First-principles data

a free-standing (110) film of 7 cation layers cut from monoclinic (P21/c) Hf0.5Zr0.5O2, Hf and Zr in alternate planes, bare by one-shot HSE06 on r2SCAN+rVV10 orbitals and geometries (remark: not checked against measurements) -> γ_surf (mean of both faces) 1.6 J m⁻², energy measured from that of the bulk P21/c monoclinic structure 552.1 meV per cation, bulk energy of the parent phase with respect to monoclinic P21/c bulk 0.1 meV per cation
a free-standing (111) film of 5 cation layers cut from polar orthorhombic (Pca21) ZrO2, polar axis c, with 3 H2O taken up on each face and 1 × (H⁺ taken off on the positive face and H⁺ added on the negative face) per 46 Å² cell by PBEsol on r2SCAN+rVV10 geometries (remark: not checked against measurements) -> γ_surf (mean of both faces, relative to the crystal and free H2O at 0 K) -0.1 J m⁻², relative energy (references: bulk monoclinic P21/c and free H2O, 0 K) 29.0 meV per cation, bulk energy of the parent phase with respect to monoclinic P21/c bulk 52.3 meV per cation, reaction energy per cell of the bare film taking up H2O (negative when exothermic) -7.840 eV
free-standing brookite TiO2 nanosheet with (100) faces and 6 cation layers, Miller indices referred to a 9.2 × 5.4 × 5.1 Å cell, 1 HF adsorbed per 28 Å² surface cell on each side by HSE06 on r2SCAN+rVV10 geometries (remark: not checked against measurements) -> γ_surf (mean of both faces, relative to the crystal and free HF at 0 K) 0.1 J m⁻², ΔE_ads per HF vs. the bare slab (exothermic if negative) -1.495 eV
TiN (2 2 1) [No. 225], unreconstructed stepped surface with N-terminated (111) terraces, edge termination favoured by PBEsol at midpoint chemical potentials, minimum coordination number 3 (on N), N-deficient by 0.67 atoms per period vs. bulk and terraces by r2SCAN+rVV10 on rescaled PBEsol geometries (remark: not checked against measurements) -> γ_surf (chemical potentials midway between the pure elements' limits) 3.3 J m⁻²
a free-standing (100) film of 6 cation layers cut from θ (C2/m) Al2O3, indexed on a 11.8 × 2.9 × 5.6 Å cell, 2×1 cell, with 3 HF taken up on each face per 33 Å² cell by PBEsol on r2SCAN+rVV10 geometries (remark: not checked against measurements) -> γ_surf (mean of both faces, relative to the crystal and free HF at 0 K) -0.7 J m⁻², energy relative to bulk corundum (α phase, R-3c) and isolated HF at 0 K -28.4 meV per cation, energy of the crystal that it was cut from relative to the bulk α (corundum, R-3c) phase 94.7 meV per cation, ΔE_ads per HF vs. the bare slab (exothermic if negative) -0.988 eV
M-phase (P21/c) HfO2 (-101) film with 8 layers of metal ions and vacuum on both sides, after adsorption of 1 NH3 per 35 Å² on each of the two surfaces by one-shot HSE06 on r2SCAN+rVV10 orbitals and geometries (remark: not checked against measurements) -> γ_surf (mean of both faces, relative to the crystal and free NH3 at 0 K) 0.9 J m⁻², relative energy (references: bulk monoclinic P21/c and free NH3, 0 K) 256.1 meV per cation, ΔE_ads per NH3 vs. the bare slab (exothermic if negative) -1.140 eV
CoSi2 (1 3 2), CaF2 type, unreconstructed, vicinal of (111), intact Si-Co-Si terrace layer, 2nd lowest-energy edge (PBEsol, midpoint μ), min. CN = 5 at Si, stoichiometric by r2SCAN+rVV10 on rescaled PBEsol geometries (remark: not checked against measurements) -> γ_surf 2.4 J m⁻²
Rh2Si (1 0 0) [No. 62], outer planes as cut: Rh/Rh/Rh/Rh at depths of 0.0/0.7/1.0/1.7 Å, axes: 5.5 × 3.9 × 7.4 Å by rev-vdW-DF2 (remark: not checked against measurements) -> γ_surf (at mid-range chemical potentials) 3.0 J m⁻², γ_surf (Si-poor limit) 2.8 J m⁻², γ_surf (Si-rich limit) 3.3 J m⁻²
MoSi2, (3 2 -1) free surface, C11b structure, unreconstructed, vicinal to (110), third lowest-energy edge termination in PBEsol at midway chemical potentials, whose least coordinated atom is Mo with 5 neighbours, with 1 fewer Si atom per period than the crystal and its terraces would have by LDA on rescaled PBEsol geometries (remark: not checked against measurements) -> γ_surf (chemical potentials midway between the pure elements' limits) 3.0 J m⁻²
unsupported 8-cation-layer slab model of the (110) surface of cubic fluorite CeO2 (Fm-3m), after adsorption of 2 HF per 42 Å² on each of the two surfaces by one-shot HSE06 on r2SCAN+rVV10 orbitals and geometries (remark: not checked against measurements) -> γ_surf (mean of both faces, relative to the crystal and free HF at 0 K) -0.1 J m⁻², energy relative to the bulk cubic (fluorite, Fm-3m) phase and free HF at 0 K -33.8 meV per cation, ΔE_ads per HF vs. the bare slab (exothermic if negative) -1.646 eV
CoSi (3 1 0) [No. 198], outer planes as cut: Si/Si/Co/Si at depths of 0.0/0.2/0.3/0.6 Å by r2SCAN+rVV10//rev-vdW-DF2 (remark: not checked against measurements) -> γ_surf (at mid-range chemical potentials) 2.5 J m⁻²
VAl3 (1 0 1) [No. 139], outer planes as cut: V/Al/Al/Al at depths of 0.0/0.9/1.7/2.6 Å, axes: 3.8 × 3.8 × 8.3 Å by rev-vdW-DF2 (remark: not checked against measurements) -> γ_surf (at mid-range chemical potentials) 3.0 J m⁻², γ_surf (Al-poor limit) 2.7 J m⁻², γ_surf (Al-rich limit) 3.2 J m⁻²
Pt2Si (1 0 0) [No. 139], axes: 4.0 × 4.0 × 6.0 Å by optB88-vdW//rev-vdW-DF2 (remark: not checked against measurements) -> γ_surf 1.6 J m⁻²
Ni2Al3 (10-12) [No. 164], outer planes as cut: AlNi/AlNi/Al/AlNi at depths of 0.0/0.5/1.3/2.0 Å, axes: 4.0 × 4.0 × 4.9 Å by RPBE//rev-vdW-DF2 (remark: not checked against measurements) -> γ_surf (at mid-range chemical potentials) 2.3 J m⁻²
ZrAl3 (1 0 1) [No. 139], outer planes as cut: Zr/Al/Zr/Al at depths of 0.0/0.5/0.9/1.4 Å, axes: 4.0 × 4.0 × 17.3 Å by r2SCAN+rVV10//rev-vdW-DF2 (remark: not checked against measurements) -> γ_surf (at mid-range chemical potentials) 2.5 J m⁻²
free-standing rutile (P42/mnm) GeO2(001) slab with 10 cation layers, before adsorption by r2SCAN+rVV10 (remark: not checked against measurements) -> γ_surf (mean of both faces) 2.6 J m⁻², relative energy with respect to the bulk rutile phase (P42/mnm) 620.5 meV per cation, magnitude of the vacuum-level offset between the two faces 0.01 eV